Simulation summary

DFT (PBEsol) gives WNi2Si2 (I4/mmm) a formation energy of -0.29 eV per atom.